Computed values

1. strontium zirconium titanium oxide SrZrTi2O7 in C2: rigid-ion Morse (force field) incompressibility 118 GPa
2. cadmium lead telluride Cd3PbTe4 in Pm-3m: LDA incompressibility 58 GPa
3. cadmium aluminum oxide CdAl2O4 in P-42m: GGA-PBEsol incompressibility 109 GPa
4. LiP3O8 in C2/m: SevenNet-0 (machine-learned potential) incompressibility 45 GPa
5. La2AgGa intermetallic in Fm-3m: HSE incompressibility 52 GPa
6. CaCo2Sn2 intermetallic in I4/mmm: r²SCAN incompressibility 86 GPa
7. tin platinum sulfide SnPtS4 in P3m1: rev-vdW-DF2 incompressibility 43 GPa
8. TaWNb2Si4As4 in I4mm, on the lattice of TaWNb2Si4P4: r²SCAN incompressibility 226 GPa
9. MgRaAsH in P3m1: GGA-PBEsol incompressibility 40 GPa
10. Mo2Ru intermetallic in P-3m1: MACE-MPA-0 (machine-learned potential) incompressibility 278 GPa
11. Sc3TlO in Pm-3m: MACE-MPA-0 (machine-learned potential) incompressibility 96 GPa
12. TiAg4Cu5 intermetallic in P3m1: EAM (force field) incompressibility 111 GPa